DFT results

compound & space group & case & method & mean nearest-neighbour (NN) spacing [Å] & average first-shell bond length around the Ga site [Å] \\
\hline
Ga$_{2}$Se$_{3}$ & P6$_{1}$, hexagonal & in the In$_{2}$Se$_{3}$ lattice & GGA-PBEsol & 2.427 & 2.549 \\